According to r2SCAN+rVV10, perovskite CaTiO3 ((111) film at 0% biaxial strain, space group Pnma) (remark: not checked against measurements; its symmetry isn't settled) has an effective co-ordination number of titanium of 6, a maximum displacement of titanium atoms from their ideal sites of 0.00 Å and a maximum displacement of oxygen atoms from their ideal sites of 0.43 Å. At the PBEsol level, rutile TiO2 with 4 Sc for Ti and 2 O vacancies in 8 formula units (lowest arrangement found, stress-free, space group P1) (remark: not checked against measurements; the rutile cell is probably only metastable) shows an effective co-ordination number of titanium of 4.9, a maximum displacement of titanium atoms from their ideal sites of 0.90 Å and a maximum displacement of oxygen atoms from their ideal sites of 0.76 Å. According to r2SCAN+rVV10, antipolar o-HfO2 (Pbca) with Ti substituted at 9.38% of the cation sites (zero external stress, random alloy modelled by one Hf29Ti3O64 SQS) has an ECN(Ti) of 6.5, a mean bond length of titanium atoms of 2.043 Å, an ECN(Hf) of 6.9, a mean bond length of hafnium atoms of 2.130 Å, an ECN(O) of 3.4 and a mean bond length of oxygen atoms of 2.118 Å. According to r2SCAN+rVV10, a perovskite superlattice with SrTiO3 and SrSnO3 layered parallel to the (111) plane (alternating 2 and 2 cation planes, zero stress, space group Pc) (remark: not checked against measurements) has an effective co-ordination number of titanium of 6, a maximum displacement of titanium atoms from their ideal sites of 0.02 Å, an avg. bond distance for Sn of 2.039 Å, a smallest nearest-neighbor distance around Sn of 2.025 Å, an effective co-ordination number of tin of 6 and a maximum displacement of tin atoms from their ideal sites of 0.03 Å. At the r2SCAN+rVV10 level, Ce-alloyed SrTiO3 perovskite with 1 Ce on the Ti sublattice per 8 formula units (stress-free, space group R3) (remark: not checked against measurements) shows an effective co-ordination number of titanium of 5.3, a maximum displacement of titanium atoms from their ideal sites of 0.19 Å, an avg. bond distance for Ce of 2.178 Å, a smallest nearest-neighbor distance around Ce of 2.164 Å, an effective co-ordination number of cerium of 6 and a maximum displacement of cerium atoms from their ideal sites of 0.05 Å. According to r2SCAN+rVV10, Sr4Ti3O10 (Ruddlesden-Popper) ((001) film at -3% biaxial strain, space group Cmce) (remark: not checked against measurements; the Ruddlesden-Popper cell can't hold tilts that may lower it) has an effective co-ordination number of titanium of 5.9, a maximum displacement of titanium atoms from their ideal sites of 0.03 Å and a maximum displacement of oxygen atoms from their ideal sites of 0.29 Å. According to r2SCAN+rVV10, an anatase TiO2 supercell of 8 formula units with 2 Ti replaced by Al and 1 O vacancy (lowest arrangement found, (101) film at +2% biaxial strain, space group P-1) (remark: not checked against measurements; for one orientation of the dopants) has an effective co-ordination number of titanium of 5.2, a maximum displacement of titanium atoms from their ideal sites of 0.50 Å and a maximum displacement of oxygen atoms from their ideal sites of 1.31 Å. According to r2SCAN+rVV10, a perovskite CaTiO3 supercell of 8 formula units with 1 Ti replaced by Ca and 1 O removed (energetically preferred among sampled configurations, mechanically free, P1 structure) (remark: not checked against measurements) has an effective co-ordination number of titanium of 5.4, a maximum displacement of titanium atoms from their ideal sites of 0.25 Å and a maximum displacement of oxygen atoms from their ideal sites of 0.76 Å. According to r2SCAN+rVV10, tetragonal HfO2:Ti (P42/nmc, Ti at 6.25% of cations) (in-plane cell vectors of the polar phase's (111) plane scaled by -1% biaxial strain, own orientation of lowest energy, one special quasi-random Hf30Ti2O64 cell) (remark: the tetragonal cell is distorted, and is tetragonal only on average) has an ECN(Ti) of 4.3, a mean bond length of titanium atoms of 1.886 Å, an ECN(Hf) of 6.5, a mean bond length of hafnium atoms of 2.126 Å, an ECN(O) of 3.2 and a mean bond length of oxygen atoms of 2.110 Å. According to r2SCAN+rVV10, (Ta, N) co-doped rutile TiO2 with 2 Ta replacing Ti and 2 N replacing O in 8 formula units (energetically preferred among sampled configurations, mechanically free, P1 structure) (remark: not checked against measurements) has an effective co-ordination number of titanium of 5.8, a maximum displacement of titanium atoms from their ideal sites of 0.13 Å, a maximum displacement of nitrogen atoms from their ideal sites of 0.04 Å and a maximum displacement of oxygen atoms from their ideal sites of 0.07 Å. According to r2SCAN+rVV10, TiO2 in the rutile structure with Ga on 2 of the Ti sites and 1 O site left vacant in 8 formula units (most stable candidate in the search, +2% biaxially strained (001) layer with P1 symmetry) (remark: not checked against measurements) has an effective co-ordination number of titanium of 5.5, a maximum displacement of titanium atoms from their ideal sites of 0.31 Å and a maximum displacement of oxygen atoms from their ideal sites of 0.24 Å. According to r2SCAN+rVV10, zinc-blende-type Al0.67Sc0.33N alloyed with Zn and Ti at cation fractions of 4.17% and 4.17%, respectively (zero external stress, random alloy modelled by one Al28Sc16Ti2Zn2N48 SQS) has an ECN(Ti) of 4.0, a mean bond length of titanium atoms of 1.929 Å, an ECN(N) of 3.8 and a mean bond length of nitrogen atoms of 1.955 Å. According to r2SCAN+rVV10, rutile-phase TiO2 containing 1 Ba and 2 Ta in place of Ti atoms per 8 formula units (minimum-energy configuration among those examined, no residual stress, sp. gr. Cm) (remark: not checked against measurements; the rutile cell is probably only metastable; the rutile cell is partly reconstructed) has an effective co-ordination number of titanium of 4.6, a maximum displacement of titanium atoms from their ideal sites of 0.78 Å, an avg. bond distance for Ba of 2.562 Å, a smallest nearest-neighbor distance around Ba of 2.493 Å, an effective co-ordination number of barium of 5.4 and a maximum displacement of barium atoms from their ideal sites of 0.66 Å. At the r2SCAN+rVV10 level, (Al, F) co-doped rutile TiO2 with 1 Al replacing Ti and 1 F replacing O in 8 formula units (coherent epitaxial (101) film on SnO2, most stable of the arrangements tested, P1 structure) (remark: not checked against measurements; for one orientation of the dopants) shows an effective co-ordination number of titanium of 5.2, a maximum displacement of titanium atoms from their ideal sites of 0.31 Å, a maximum displacement of oxygen atoms from their ideal sites of 0.08 Å and a maximum displacement of fluorine atoms from their ideal sites of 0.15 Å. According to r2SCAN+rVV10, Ti-doped polar orthorhombic ZrO2 (Pca2₁) with Ti on 12.5% of cation sites ((001) thin film under 0% biaxial strain, one quasirandom Zr28Ti4O64 supercell) has an ECN(Ti) of 5.8, a mean bond length of titanium atoms of 2.000 Å, an ECN(Zr) of 6.7, a mean bond length of zirconium atoms of 2.139 Å, an ECN(O) of 3.3 and a mean bond length of oxygen atoms of 2.117 Å. According to r2SCAN+rVV10, rutile TiO2 with 1 Al for Ti and 1 F for O in 8 formula units (lowest arrangement found, (110) film at -2% biaxial strain, space group Cm) (remark: not checked against measurements) has an effective co-ordination number of titanium of 5.6, a maximum displacement of titanium atoms from their ideal sites of 0.27 Å, a maximum displacement of oxygen atoms from their ideal sites of 0.08 Å and a maximum displacement of fluorine atoms from their ideal sites of 0.08 Å. At the r2SCAN+rVV10 level, antipolar o-HfO2 (Pbca) with Ti substituted at 37.5% of the cation sites (zero external stress, random alloy modelled by one Hf20Ti12O64 SQS) shows an ECN(Ti) of 6.5, a mean bond length of titanium atoms of 2.031 Å, an ECN(Hf) of 6.8, a mean bond length of hafnium atoms of 2.119 Å, an ECN(O) of 3.4 and a mean bond length of oxygen atoms of 2.079 Å. At the r2SCAN+rVV10 level, tetragonal ZrO2:Ti (P42/nmc, Ti at 6.25% of cations) (in-plane cell vectors of the polar phase's (111) plane scaled by +2% biaxial strain, own orientation of lowest energy, one special quasi-random Zr30Ti2O64 cell) (remark: the tetragonal cell is distorted, and is tetragonal only on average) shows an ECN(Ti) of 4.9, a mean bond length of titanium atoms of 1.932 Å, an ECN(Zr) of 6.3, a mean bond length of zirconium atoms of 2.139 Å, an ECN(O) of 3.1 and a mean bond length of oxygen atoms of 2.122 Å. At the r2SCAN+rVV10 level, anatase TiO2 with 4 Ce for Ti in 8 formula units (one quasi-random cell, stress-free, space group P21) (remark: not checked against measurements; the anatase cell is probably only metastable; the anatase cell is partly reconstructed) shows an effective co-ordination number of titanium of 4.9, a maximum displacement of titanium atoms from their ideal sites of 0.73 Å and a maximum displacement of oxygen atoms from their ideal sites of 0.79 Å. At the r2SCAN+rVV10 level, perovskite SrTiO3 with 5 Hf for Ti in 8 formula units (one quasi-random cell, stress-free, space group P1) (remark: not checked against measurements) shows an effective co-ordination number of titanium of 5.6, a maximum displacement of titanium atoms from their ideal sites of 0.14 Å, an avg. bond distance for Hf of 2.066 Å, a smallest nearest-neighbor distance around Hf of 2.033 Å, an effective co-ordination number of hafnium of 6 and a maximum displacement of hafnium atoms from their ideal sites of 0.03 Å. According to r2SCAN+rVV10, Ti-doped monoclinic ZrO2 (P21/c) with 12.5% of cation sites substituted (zero external stress, random alloy modelled by one Zr28Ti4O64 SQS) has an ECN(Ti) of 5.9, a mean bond length of titanium atoms of 2.016 Å, an ECN(Zr) of 6.7, a mean bond length of zirconium atoms of 2.137 Å, an ECN(O) of 3.4 and a mean bond length of oxygen atoms of 2.121 Å. According to r2SCAN+rVV10, perovskite-phase SrTiO3 ((111)-oriented film under +3% biaxial strain, space group Cc) (remark: not checked against measurements) has an effective co-ordination number of titanium of 5.4, a maximum displacement of titanium atoms from their ideal sites of 0.17 Å and a maximum displacement of oxygen atoms from their ideal sites of 0.14 Å. At the r2SCAN+rVV10 level, antipolar o-Hf0.5Zr0.5O2 (Pbca) with Ti substituted at 6.25% of the cation sites (in-plane cell vectors of the polar phase's (111) plane scaled by +2% biaxial strain, own orientation of lowest energy, one special quasi-random Hf15Zr15Ti2O64 cell) shows an ECN(Ti) of 6.1, a mean bond length of titanium atoms of 2.047 Å, an ECN(Hf) of 6.8, a mean bond length of hafnium atoms of 2.148 Å, an ECN(Zr) of 6.8 and a mean bond length of zirconium atoms of 2.161 Å. At the r2SCAN+rVV10 level, indium- and antimony-doped TiO2 anatase (2 In and 2 Sb in place of titanium in 8 formula units) (energetically preferred among sampled configurations, mechanically free, P2221 structure) (remark: not checked against measurements) shows an effective co-ordination number of titanium of 5.8, a maximum displacement of titanium atoms from their ideal sites of 0.05 Å, an avg. bond distance for Sb of 1.983 Å, a smallest nearest-neighbor distance around Sb of 1.978 Å, an effective co-ordination number of antimony of 6 and a maximum displacement of antimony atoms from their ideal sites of 0.01 Å. According to r2SCAN+rVV10, CaTiO3 perovskite containing 1 calcium vacancy and 1 oxygen vacancy per 8 formula units (energetically preferred among sampled configurations, mechanically free, P1 structure) (remark: not checked against measurements; functionals give different space groups) has an effective co-ordination number of titanium of 5.4, a maximum displacement of titanium atoms from their ideal sites of 0.23 Å and a maximum displacement of oxygen atoms from their ideal sites of 0.70 Å. According to r2SCAN+rVV10, rutile TiO2 with 1 Be for Ti and 2 Ta for Ti in 16 formula units (lowest arrangement found, stress-free, space group Cm) (remark: not checked against measurements; the rutile cell is partly reconstructed; the rutile cell can't hold a distortion that may lower it) has an effective co-ordination number of titanium of 5.8, a maximum displacement of titanium atoms from their ideal sites of 0.16 Å, an avg. bond distance for Ta of 1.963 Å, a smallest nearest-neighbor distance around Ta of 1.867 Å, an effective co-ordination number of tantalum of 5.6 and a maximum displacement of tantalum atoms from their ideal sites of 0.20 Å. At the r2SCAN+rVV10 level, perovskite SrTiO3 with 1 Sr vacancy and 1 O vacancy in 4 formula units (lowest arrangement found, stress-free, space group P1) (remark: not checked against measurements) shows an effective co-ordination number of titanium of 4.7, a maximum displacement of titanium atoms from their ideal sites of 0.28 Å and a maximum displacement of oxygen atoms from their ideal sites of 0.58 Å. According to r2SCAN+rVV10, a perovskite superlattice with SrTiO3 and SrHfO3 layered parallel to the (111) plane (alternating 3 and 1 cation layers, stress-free, space group P-1) (remark: not checked against measurements) has an effective co-ordination number of titanium of 6, a maximum displacement of titanium atoms from their ideal sites of 0.03 Å, an avg. bond distance for Hf of 2.053 Å, a smallest nearest-neighbor distance around Hf of 2.049 Å, an effective co-ordination number of hafnium of 6 and a maximum displacement of hafnium atoms from their ideal sites of 0.00 Å. According to r2SCAN+rVV10, gallium- and tantalum-doped TiO2 anatase (3 Ga and 3 Ta in place of titanium in 8 formula units) (SQS, no configurational averaging, zero stress, space group: P1) (remark: not checked against measurements) has an effective co-ordination number of titanium of 5.6, a maximum displacement of titanium atoms from their ideal sites of 0.16 Å, an avg. bond distance for Ga of 1.892 Å, a smallest nearest-neighbor distance around Ga of 1.818 Å, an effective co-ordination number of gallium of 4.4 and a maximum displacement of gallium atoms from their ideal sites of 0.38 Å. According to r2SCAN+rVV10, TiO2 in the rutile structure with Al on 2 of the Ti sites and 1 O site left vacant in 16 formula units (most stable configuration found, (110)-oriented film, +1% in-plane biaxial strain, Cm symmetry) (remark: not checked against measurements; the rutile cell can't hold a distortion that may lower it; for one orientation of the dopants) has an effective co-ordination number of titanium of 5.5, a maximum displacement of titanium atoms from their ideal sites of 0.38 Å and a maximum displacement of oxygen atoms from their ideal sites of 0.18 Å. At the r2SCAN+rVV10 level, TiO2 in the rutile structure with Mg on 1 of the Ti sites and 1 O site left vacant in 8 formula units (coherent epitaxial (101) film on IrO2, most stable of the arrangements tested, P1 structure) (remark: not checked against measurements; for one orientation of the dopants) shows an effective co-ordination number of titanium of 5.5, a maximum displacement of titanium atoms from their ideal sites of 0.39 Å and a maximum displacement of oxygen atoms from their ideal sites of 0.19 Å. According to r2SCAN+rVV10, anatase TiO2 with 3 Hf for Ti in 8 formula units (one quasi-random cell, stress-free, space group P2) (remark: not checked against measurements) has an effective co-ordination number of titanium of 5.9, a maximum displacement of titanium atoms from their ideal sites of 0.06 Å and a maximum displacement of oxygen atoms from their ideal sites of 0.12 Å.